According to r2SCAN on HSE06 geometries, the Sc-Mn pair (Sc_Ga–Mn_Ga) in hexagonal GaN (charge +2, spin 1, about Cs symmetry, nucleus: Ga with 4 N at 1.92 to 2.04 Å, 3.21 Å from the atom with the most spin, mean of 2 alike) has a C_Q(⁶⁹Ga) of 27.9 MHz and a net spin within the atom's Voronoi cell of 0.009 electrons.

According to CCSD(T)//ωB97X-D3(BJ), the protonolysis reaction MoO2Br2(g) + CH3SH(g) → MoO2(CH3S)Br(g) + HBr(g) (remark: the same calculation in ωB97M-V missed its lab check on activation energies; its basis overbinds saddles with such heavy atoms, so the barrier is probably too low) has a ΔH‡(298 K) relative to separated reactants on the singlet surface of 57.0 kJ mol⁻¹.

According to GGA-PBEsol, the P21/c monoclinic phase of ZrO2 with Sr dopants on 6.25% of cation sites and Ta co-dopants on 12.5% (σ = 0, single SQS configuration, Zr26Ta4Sr2O64) has a mean static dielectric constant at fixed strain of 21.9, a lowest eigenvalue of the clamped static dielectric tensor of 17.5, an intermediate principal clamped static permittivity ε^S of 23.1 and a highest principal component of the static clamped-strain permittivity of 25.1.

According to PBEsol on rescaled r2SCAN geometries, the bound Cl–vacancy pair, with the vacancy on the P site, in MoP (space group #187) (remark: not checked against measurements) has a log10 of the vacancy-to-host-atom ratio at which half of the chlorine is trapped at 100 °C of -87.0, a log10 of the vacancy-to-host-atom ratio at which half of the chlorine is trapped at 400 °C of -48.5 and a log10 of the vacancy-to-host-atom ratio at which half of the chlorine is trapped at 800 °C of -30.7.

At the HISS level, interstitial Ta in zinc-blende GaAs (space group F-43m) (net spin 3 μB at charge +2 and 2 μB at charge +1) (remark: such values missed their lab check) shows a photon energy of vertical emission on electron capture at charge +2, if radiative of 0.41 eV, a vertical excitation energy from the defect level to the CBM, initial charge state +1 of 0.84 eV, a vertical emission energy for radiative capture of a hole by the defect in charge state +1 of 0.87 eV and a vertical photoionisation energy for hole release from charge state +2 of 1.31 eV.

According to optB88-vdW//rev-vdW-DF2, the elementary step SiClF2* → SiClF* + F* on the Si-terminated (210) surface of HfSi (cell with b < c < a) (remark: not checked against measurements) has a ΔE_r (each adsorbed species calculated separately) of 0.01 eV.

At the HSE06 ΔSCF on r2SCAN+rVV10 geometries level, a surface Hf atom (bonded to 7 O; 1.6 Å below the adsorbate-free surface's top heavy atom) beside intact adsorbed SiH2(NMe2)2 on HfO2(-111) (monoclinic, hydroxylated, 2.3 terminal OH nm⁻² + 2.3 bridging OH nm⁻²) (coverage = 0.76/nm2) (remark: its lab check passed, but had no case like this; a bond of the surface opens; less sure for a transition metal in a compound) shows a Hf 4f7/2 core-level shift with respect to the substrate line of -0.08 eV.

According to r2SCAN+rVV10, a shorted capacitor of polar (Pca21) Hf0.5Zr0.5O2 (001) on Ti-ended TiN(111) and under Nb-ended NbN(111) (8 cation planes thick, ordered alloy, rock-salt TiN and rock-salt NbN strained to fit the film, abrupt single-domain model, polarization counted from cubic fluorite, polarized away from the top interface) (remark: not checked against measurements; an electrode reconstructed; the film became distorted at an interface) has an out-of-plane polarization change ΔP_z from cubic fluorite to the film-center structure at zero field of 48.8 μC/cm², a dielectric displacement at the film centre of 47.2 μC/cm² and an out-of-plane strain ε_zz in the middle of the film (vs. bulk at the same in-plane lattice constants) of 0.2 %.

According to transition-state theory on r2SCAN+rVV10, one NH3 molecule in hydrogenated silicon-rich silicon nitride (SRN, a-SiN:H, H atomic fraction 13%) represented by Si52N56H16 (at one cell's bottleneck, in a ring of 10 Si and 6 N atoms, centred 1.33 Å from the nearest atom of the undisturbed glass, closest contact H to H 1.65 Å) (remark: not checked against measurements; the glass is a bond-switching model; for the intact gas, which may also react with the glass; a lower path may be missing; uncertain by an order of magnitude or more; a real film may be far more permeable) has a log_10 of the 200 °C dilute-gas permeability through that cell, expressed in mol s⁻¹ m⁻¹ Pa⁻¹ of -36.5 and a log_10 of the 400 °C dilute-gas permeability through that cell, expressed in mol s⁻¹ m⁻¹ Pa⁻¹ of -30.4.

According to r²SCAN, the N-Be pair (N_B–Be_B) in hexagonal BN (at the measured lattice, charge 0, Cs symmetry, atom: the defect's N, with 3 N as neighbours) has a largest eigenvalue of the on-site force-constant matrix (all other atoms held fixed) of 63.0 eV/Å², an on-site force constant along the intermediate principal axis (all other atoms fixed) of 54.6 eV/Å² and a minimum principal value of the onsite force-constant tensor Φ_ii (all other atoms clamped) of 0.97 eV/Å².

According to DFT-LDA, polar orthorhombic (Pca21) ZrO2 with uncompensated vacancies on 1.56% of the O sites ((111) film at -2% biaxial strain, Zr32O63 cell, uniform polarization reversal through the tetragonal structure) (remark: the same calculation in r2SCAN+rVV10 missed its lab check; real films switch at far lower fields) has an E_c,int from the path's maximum slope, forward direction of 9.7 MV/cm and an intrinsic switching field from the maximum slope of the energy path, backward of 9.5 MV/cm.

According to LAK on r2SCAN geometries, a Ga atom (bonded to 5 O at 1.86 to 2.13 Å) in amorphous Ga2O3 (a-Ga2O3) (defect-free, melt-quenched sample 8) (remark: such values missed their lab check; a learned potential made the glass) has a ⁷¹Ga C_Q of -19.0 MHz.